Calculated properties

RuTi [Pm-3m, No. 221], F_i, ground-state configuration, F adjacent to 2 Ru and 4 Ti, for HF reacting to give dissolved F and free H2
functional: r2SCAN
remark: not checked against measurements
energy of solution ΔE_sol (ZPE not included): 3.44 eV
E_sol (with ZPE): 3.38 eV

free-standing HfO2 slab (parent phase: cubic Fm-3m, orientation: (111), cation layers: 5), 44 Å² surface cell, 2 O swapped for NH on each of the top and bottom faces
functional: PBEsol on r²SCAN+rVV10 geometries
remark: not checked against measurements; the film left that phase as it relaxed, and what it became depends on the search; sensitive to the arrangement of H
absolute vacuum-level difference between the two surfaces: 0.00 eV

pristine Ru(0001), Ti atom (bonded to 4 I, and to Ru of the surface) of intact adsorbed TiI4, θ = 0.99 nm⁻²
functional: RPBE ΔSCF on r²SCAN+rVV10 geometries
remark: not checked against measurements; partly dissociated, with a bond stretched by over 18%; at best metastable, as a reacted form is lower; less sure for a transition metal in a compound
core-level Ti 2p3/2 binding-energy shift (relative to Ti bonded to 4 I in gaseous titanium tetraiodide, after adding the adsorbate-free surface's work function): -3.65 eV

ordered Hf0.5Zr0.5O2 [Pc, No. 7], H_i–Ti_Hf complex, polar orthorhombic phase, Hf and Zr in alternate (001) planes, charge +1, atom: O with 1 H at 0.97 Å, 1 Ti at 2.12 Å, 1 Hf at 2.29 Å and 1 Zr at 2.39 Å, 1.0 Å from the defect
functional: HSE06 ΔSCF on r²SCAN geometries
remark: such values missed their lab check
O 1s core-level shift relative to the same site in the perfect crystal: 2.29 eV
O 1s core-level shift with respect to the site-averaged pristine bulk value: 2.05 eV

parallel bilayer WGe2N4 sliding AbBcBbA BcCaCcB → AbBcBbA CaAbAaC (sites lettered from the bottom, anions in capitals), bottom-up stacking notation, uppercase anions
functional: optB86b-vdW
remark: not checked against measurements; this method probably binds layers somewhat too strongly
interlayer BE: 26.35 meV Å⁻²
sliding barrier ΔE: 15.18 meV per unit cell
energy barrier per unit area for interlayer sliding: 1.935 meV Å⁻²

Ga-Zn-O in the amorphous phase (Ga:Zn at. ratio 5:1), Ga atom (neighbours O at 1.82, 1.86 and 1.88 Å; H at 1.55 Å; nearest metal Ga at 3.14 Å; 1.55 Å from the defect) at an O vacancy holding one H (charge +1; as H on metal; the missing O was bonded to 3 Ga; nearest metals Ga at 1.8 Å, Ga at 2.3 Å, Ga at 3.1 Å, Zn at 3.1 Å and Ga at 3.5 Å)
functional: HSE06 ΔSCF on r²SCAN geometries
remark: not checked against measurements; a learned potential made the glass; without the cell's charged background, about 0.2 eV higher per unit of positive charge
core-electron binding energy shift ΔCEBE of Ga 2p from the Ga mean in the defect-free film: 0.17 eV

La on Si's site near the interface of SiO2 on the polar faces of 4H-SiC, 0.9 Å into the 4H-SiC from interface 2, the C face, (000-1), of 4H-SiC against SiO2, at a site bonded to 4 C
functional: HSE06
remark: one site in one model; includes a wider rearrangement of the stack
effective correlation energy U_eff at charge state 0: 1.04 eV

a-InGaZnO (In:Ga:Zn = 2:3:1), Ga atom (neighbours O at 1.80, 1.81, 1.82 and 1.91 Å; nearest metal Ga at 2.81 Å; 2.28 Å from the defect) at an O vacancy (charge +2; the missing O was bonded to 1 In and 2 Ga; nearest metals Ga at 2.3 Å, Ga at 2.4 Å, In at 2.6 Å, Zn at 2.8 Å and Ga at 3.1 Å)
functional: LAK ΔSCF on r²SCAN geometries
remark: not checked against measurements; a learned potential made the glass; includes a lasting rearrangement of the glass; without the cell's charged background, about 0.2 eV higher per unit of positive charge
core-electron binding energy shift ΔCEBE of Ga 2p from the Ga mean in the defect-free film: -0.01 eV

Nb(OH)3Cl2···H2O precursor complex on the gas-phase protolysis pathway to Nb(OH)4Cl + HCl, total electron spin 0
functional: ωB97X-D3(BJ)
Nb–Cl separation for the bond that undergoes scission in the reaction: 2.46 Å
Mayer bond index of the Nb-Cl bond that the reaction cleaves: 0.83
H–O separation for the bond that undergoes scission in the reaction: 0.97 Å
Mayer bond index of the H-O bond that the reaction cleaves: 0.94
r_Nb–O (bond formed during the reaction): 2.36 Å
niobium-oxygen bond order from Mayer analysis for the bond that the reaction forms: 0.33

amorphous In-Ga-Zn oxide (In:Ga:Zn = 3:1:1), O atom (bonded to 3 In and 1 Ga; 3.94 Å from the defect) at interstitial H (charge -1; as H on metal; nearest metals In at 1.8 Å, In at 2.0 Å, Ga at 3.2 Å, Zn at 3.3 Å and Ga at 3.5 Å)
functional: LAK on r²SCAN geometries
remark: such values missed their lab check; a learned potential made the glass; usually not the lowest form at this charge
C_Q(¹⁷O): -3.13 MHz

α-cristobalite SiO2(101) surface with 4.9 single silanol groups/nm², reaction Mg-O-H* + SiMe3(NMe2) → Mg-O-SiMe3* + HNMe2 (next cycle's ligand exchange; following O-H* + MgCp2 → O-Mg(C5H5)* + CpH and then O-Mg(C5H5)* + H2O → O-Mg(OH)* + CpH; the grafted Mg is bonded to two O and one OH of the surface), slab area 1.63 nm² per cell
functional: r²SCAN+rVV10
remark: the reference surface relaxed to a lower form; the starting fragment isn't quite the equation's
zero-point energy correction to the adsorption energy before reaction: -0.02 eV

the gas-phase protolysis Sc(N(CH3)2)3 + N2H4 → Sc(N(CH3)2)2(NH2NH) + HN(CH3)2
functional: transition-state theory with Eckart tunneling on r²SCAN-D4//ωB97X-D3(BJ)
remark: the same calculation in ωB97M-V missed its lab check on rates; in ωB97M-V at 300 °C it's limited by collisions, so only an upper bound; overstated, as the saddle lies below the reactants
log₁₀ of the rate coefficient in cm³ molecule⁻¹ s⁻¹ at 100 °C in the high-pressure limit: -9.4
log₁₀ of the rate coefficient in cm³ molecule⁻¹ s⁻¹ at 200 °C in the high-pressure limit: -9.3
log₁₀ of the rate coefficient in cm³ molecule⁻¹ s⁻¹ at 300 °C in the high-pressure limit: -9.3
log₁₀ of the rate coefficient in cm³ molecule⁻¹ s⁻¹ at 400 °C in the high-pressure limit: -9.3

near-interface oxygen vacancy in a-La2O3/a-SiO2, 1.2 Å into the amorphous SiO2 from interface 1, total charge 0, reaction: Si-Si + H2O → Si-OH + H-Si
functional: HISS + transition-state theory with a kT/h prefactor
remark: one path at one site in one model; a route with other bond changes is lower; not checked against measurements
log10 k_r (s⁻¹, ZPE-corrected, T = 125 °C): -30.1
log10 k_r (s⁻¹, ZPE-corrected, T = 400 °C): -12.3

ordered In0.25Al0.75P [P-43m, No. 215], I_P, atomically ordered alloy
functional: r²SCAN with HSE06 band edges
zero-phonon line (ZPL) for hole capture at q = 0: 1.92 eV
E_rel (h⁺ capture at q = 0): 0.24 eV
mean phonon energy of the q → q + 1 hole-capture transition with q = 0: 29 meV
classical barrier for nonradiative hole capture in charge state 0: 2.90 eV
PL FWHM (300 K, hole capture, initial charge 0): 0.28 eV

thermal ALD of W on W(110) from WOF4, then CH3OH, doses: 10 Pa for 2 s then 100 Pa for 10 s, with 5 s purges
functional: a mean-field microkinetic model on r²SCAN+rVV10//rev-vdW-DF2 (worse than guessing on published processes)
remark: this model missed its lab check; saturation is unsure, as dense layers rebuild the surface; no growth of W, with solid C favoured; that may be false, as this functional puts deposition too far uphill; the outcome rests on a by-product's vapour pressure, which is very unsure
net W atom uptake per ALD cycle at 200 °C: 0.00 atoms/nm²

interstitial W in amorphous Al3O3N, Fermi level at the middle of the band gap
functional: r²SCAN+rVV10 on r²SCAN geometries
remark: not checked against measurements; a learned potential made the glass; a higher charge may be more stable
ground-state charge state: 3 e

P_Ta in a-Cu50Ta50, mean across local environments, one per site
functional: PBEsol on r²SCAN geometries
remark: not checked against measurements; a learned potential made the glass; only 2 sites gave a value
energy of substitution with P and Ta chemical potentials taken from the bulk elements: -1.07 eV

interstitial La in borosilicate glass at 4 B : 15 Si, q = +1, mean over supercells
functional: r2SCAN
remark: the glass is a bond-switching model
atoms-in-molecules charge of La in the pre-migration state: 2.24 e
M_tot (initial state of migration): 0.0 Bohr magnetons
d_min(La–X), X = any atom, migration initial state: 2.15 Å
glass strain energy at the initial minimum of the migration path: 8.94 eV

ZrC [Fm-3m], Sn migration by the vacancy mechanism, on C's site, paired with a vacancy of C
functional: PBEsol on r²SCAN geometries
remark: not checked against measurements
impurity–vacancy binding energy (positive if attractive): 0.19 eV

stibnite diantimony trisulfide, Mo_i
functional: DD-RSH-CAM
remark: a lower state may be missing; less sure for a partly filled d or f shell; this method missed its lab check
transition level ε(5+/3+) measured from the VBM: 0.36 eV
transition level ε(5+/3+) measured down from the CBM: 1.46 eV

SiH2I2* → SiHI2* + H* on Co/Si-terminated CoSi(100) with 1.9 Cp/nm² preadsorbed, cell cross-section 1.56 nm^2
functional: optB88-vdW//rev-vdW-DF2
remark: the same calculation in rev-vdW-DF2 missed its lab check on clean surfaces' barriers; it may split as it lands
activation barrier relative to the adsorbed reactant: 0.41 eV

MoO2Cl2 on hydroxylated MgO(111) bearing 13.1 bridging OH groups per nm², coverage 1.09 × 10¹⁴ cm⁻², molecular state
functional: r²SCAN+rVV10
remark: a bond of the surface opens
net QTAIM charge of the adsorbate: -0.23 e
VL shift upon adsorption: 2.66 eV

nitrogen vacancy near the interface of (1-100)-oriented GaN with Si3N4, 3.5 Å from interface 2 in a-Si3N4, coordinated by 3 Si
functional: HSE06
remark: one site in one model; the defect moves or rebonds away from this site; this method missed its lab check
effective correlation energy U_eff at charge state 0: -0.78 eV

amorphous GeS2, reaction S-S + HCl → S-Cl + H-S of one molecule with one S-S bond, at one 2.06 Å bond picked as typical, with the attacked S bonded to 1 S and 1 Ge, and the leaving S to 1 S and 1 Ge at an angle of 95° to the bond
functional: PBE0-D3(BJ) on r²SCAN+rVV10 geometries
remark: the same calculation in r2SCAN+rVV10 missed its lab check on reaction energies; a learned potential made the glass
ΔE_r with respect to the isolated gas molecule and the empty glass host (exothermic if < 0): 0.39 eV

alpha-gallium sesquioxide, W_Ga, defect charge +3, concentration 1e20 cm⁻³, carrier-phonon scattering not included
functional: HSE06 (partly with r²SCAN force constants) + T-matrix and Boltzmann transport
remark: the same calculation in r2SCAN missed its lab check on dopants that give free carriers; the defect's scattering is probably a little low
average phonon-defect scattering rate at 1.5 THz due to force-constant changes only: 4.5 ns⁻¹
average phonon-defect scattering rate at 2 THz due to force-constant changes only: 19 ns⁻¹
average phonon-defect scattering rate at 3 THz due to force-constant changes only: 140 ns⁻¹
average phonon-defect scattering rate at 4 THz due to force-constant changes only: 120 ns⁻¹
average phonon-defect scattering rate at 6 THz due to force-constant changes only: 120 ns⁻¹
average phonon-defect scattering rate at 8 THz due to force-constant changes only: 150 ns⁻¹

F dopant at the O site of amorphous In-Zn-O with cation ratio In:Zn = 5:1, O site originally coordinated by four In atoms at 2.08, 2.13, 2.17 and 2.27 Å
functional: HISS
remark: a learned potential made the glass; not checked against measurements; one site in one model; includes a lasting rearrangement of the glass
Fermi level, counted upwards from the conduction band minimum, at which the ion takes two electrons and parts into a neutral O vacancy and a distant ion (charge +1): 0.78 eV

BaF2(111), ligand transfer F* + Hacac → acac* + HF, which hands acac to a top Ba atom (originally bonded to 7 F), 1.48 nm² cell
functional: transition-state theory on rev-vdW-DF2//r²SCAN+rVV10
remark: r2SCAN+rVV10 missed its lab check on barriers; a lower path may exist; the products lie above the transition state
lg(r/s⁻¹) per free surface site at 150 °C, starting from the gas at a pressure of 1 Torr: -1.7
lg(r/s⁻¹) per free surface site at 250 °C, starting from the gas at a pressure of 1 Torr: -1.2
lg(r/s⁻¹) per free surface site at 350 °C, starting from the gas at a pressure of 1 Torr: -0.8
lg(k/s⁻¹) at 150 °C, reactant already adsorbed: 3.6
lg(k/s⁻¹) at 250 °C, reactant already adsorbed: 5.5
lg(k/s⁻¹) at 350 °C, reactant already adsorbed: 6.8

TS3 for Si–Ge cleavage by HF in the SiGe cluster model Si(GeH3)(OH)2-GeH3 in aqueous solution, 2 further explicit waters, etchant at 1 mol/L, associative path; at this point: 2 H transfers
functional: B3LYP-D4/C-PCM
Si-Ge bond distance (bond to the leaving group): 4.134 Å
imaginary frequency magnitude: 768 cm^-1

bare (-111) surface of monoclinic ZrO2, O atom (bonded to H and O; donating an H bond to O) of intact adsorbed H2O2, θ = 0.75 nm⁻²
functional: HSE06 ΔSCF on r²SCAN+rVV10 geometries
remark: not checked against measurements; at best metastable, as a reacted form is lower; less sure, as electrons probably drifted into a level that the hole pulls down
O 1s core-level shift (CLS) referenced to the O with H and O as bonded neighbors in isolated gas-phase H2O2: -2.58 eV

perovskite SrZrO3 supercell of 8 formula units with 1 Zr replaced by Sc and another 1 by Ta, lowest-energy configuration located, stress-free, space-group symmetry P-1, a_pc ≤ b_pc ≤ c_pc, clamped single domain at 0 K
functional: r²SCAN+rVV10 with PBEsol's Born charges and ε∞
remark: this method missed its lab check
mean static relative permittivity: 35.8
a-axis static dielectric constant: 35.0
b-axis static k value: 36.6
zero-frequency relative permittivity for E ∥ c: 35.8

indium monophosphide, P_In–N_P complex, lowest formation energy configuration for each q
functional: DD-r²SCAN
relaxation volume in charge state 0: -27.2 Å3
dE_f/dε for biaxial strain in the (001) plane, tension positive, q = 0: 110 meV/%
dE_f/dε for uniaxial stress ∥ [110] (ε > 0 in tension, q = 0, min. over orientations): -11 meV/%
rate of change of the formation energy with uniaxial-stress tensile strain along [110], q = 0, highest value over orientations: 119 meV/%

α-quartz GeO2 [P3121], Sn migration by the interstitial mechanism, path: the lowest for long-range travel along one line, charge +4
functional: r2SCAN
remark: depends on the cell's size; not checked against measurements
migration barrier: 0.94 eV